Simulation summary

Al2Ga2TeSSe4 (space group Pm, no. 6) was studied in PBEsol+D3(BJ), where its hole effective mass (harmonic mean over directions) equals 0.518 m0 and its mixing energy relative to AlGaSSe2 and AlGaTeSe2 in the R3m structure equals 11.03 meV per atom.
SrPtTeO6 (space group P312, no. 149) was studied in DFT (PBEsol), where its hole effective mass (harmonic mean over directions) equals 2.651 m0, its Hill-averaged shear modulus GH equals 45.95 GPa, its E_Hill equals 120.2 GPa, its c11 equals 218.7 GPa and its c12 equals 114.0 GPa.
ordered In0.2Ga0.8As (space group Imm2, no. 44) was studied in r2SCAN meta-GGA, where its hole effective mass (harmonic mean over directions) equals 0.104 m0.
Within r2SCAN+rVV10, ZrSn3S7Se (space group P3m1, no. 156) is found to have a hole effective mass (harmonic mean over directions) of 0.560 m0.